Calculated properties

Formula; Space group; Case; Method; Remark; Result
AsCa2I2Mg2P; #10; -; HSE06 hybrid DFT; -; bulk modulus 35 GPa
yttrium oxytelluride; #164; -; DFT-LDA; -; hole mass (harmonic mean over directions) 0.338 m_e
SrBi2S6; P-31m; -1% uniaxial strain along [1-100]; HSE06 hybrid DFT; -; "theoretical smallest direct gap 0.872 eV; energy relative to the unstrained cell 0.307 meV/atom; uniaxial stress, positive in tension -0.352 GPa"
lead zinc selenide (PbZn4Se5); #44; -; DFT (PBEsol); doubtful; hole mass (harmonic mean over directions) 0.653 m_e
Fe2Mn2Al intermetallic; #166; -; DFT (PBEsol); -; "density of states within about 0.2 eV of the Fermi level 1.112 states/eV per atom; spin polarisation near the Fermi level 45.54 %; shear modulus (Hill average) 102.2 GPa; Young's modulus (Hill average) 265.1 GPa; elastic constant C11 414.3 GPa; elastic constant C12 139.5 GPa"
potassium lithium tin bromide (KLiSn2Br6); #146; -; mTASK; -; mean electron effective mass 0.96 m_e
CdLa3O; Pm-3m; +1% uniaxial strain along [110]; HSE12s; -; "energy relative to the unstrained cell 0.805 meV/atom; uniaxial stress, positive in tension 0.962 GPa"
BeBiO3; R3; -; MS0; -; mean electron effective mass 1.75 m_e
Hg4S3Te; #31; -; HSE06 hybrid DFT; -; theoretical band gap 0.27 eV
Ta2AlSn3 intermetallic; #42; -; HSE06 hybrid DFT; -; theoretical band gap 0.00 eV
STa6Te3; #38; uniaxial strain ∥ [010]: -1%; HSE06+D3(BJ); -; volume 19.7 Å³/atom
Be2SSe; #115; at p = 4 GPa; r2SCAN meta-GGA; -; volume 15.2 Å³/atom